Task: estimate the r²SCAN+rVV10 result for Sr4BiNTe (I4mm) (at 300 K).
Answer: κL along a 2.3 W/(m·K), κ_lat (b axis) 2.3 W/(m·K) and c-axis phonon thermal conductivity kph 1.2 W/(m·K)